Calculations on the first transition state in the aqueous cleavage of the Ge-O bond of Ge(OH)3-OSiH3 (a cluster model of SiGe's oxide) by H3PO4 (6 further explicit waters, etchant at 1 mol/L, associative path; at this point: Ge-O forms) with B3LYP-D4/C-PCM yield a Ge-O distance (bond to the leaving group) of 1.790 Å, a magnitude of the imaginary frequency of 65 cm-1, a Ge-O distance (forming bond) of 2.532 Å and an angle between the forming bond and the bond to the leaving group of 82 degrees. Calculations on the 1st intermediate of Ge-O cleavage by aq. HF2⁻ (Ge(OH)3-OGe(OH)3, cluster model for GeO2) (4 further explicit waters, etchant at 1 mol/L, associative path; at this point: adduct) with B3LYP-D4/C-PCM yield a Ge-O distance (bond to the leaving group) of 1.901 Å, a Ge-F distance (new bond) of 1.879 Å and an angle between the new bond and the bond to the leaving group of 176 degrees. Calculations on the intermediate in the aqueous cleavage of the Ge-O bond of Ge(GeH3)3-OGeH3 (a cluster model of germanium's native oxide) by H3PO4 (3 further explicit waters, etchant at 1 mol/L, associative path; at this point: adduct) with B3LYP-D4/C-PCM yield a Ge-O distance (bond to the leaving group) of 2.442 Å. With B3LYP-D4/C-PCM, we obtain for the fourth transition state for breaking the Ge-O bond of Ge(OH)F2-OGe(OH)3 by HF2⁻ in water, with Ge(OH)F2-OGe(OH)3 as a cluster model of GeO2 (3 further explicit waters, etchant at 1 mol/L, associative path; at this point: Ge-F forms and H transfer) a Ge-O distance (bond to the leaving group) of 1.804 Å, a magnitude of the imaginary frequency of 109 cm-1, a Ge-F distance (forming bond) of 2.622 Å and an angle between the forming bond and the bond to the leaving group of 76 degrees. Calculations on TS1 for Ge–O cleavage by H3PO4 in the GeO2 cluster model Ge(OH)3-OGe(OH)3 in aqueous solution (no further explicit waters, etchant at 1 mol/L, associative path; at this point: Ge-O forms and H transfer) with B3LYP-D4/C-PCM yield a Ge-O distance (bond to the leaving group) of 1.870 Å, a magnitude of the imaginary frequency of 456 cm-1, a Ge-O distance (forming bond) of 2.027 Å and an angle between the forming bond and the bond to the leaving group of 86 degrees.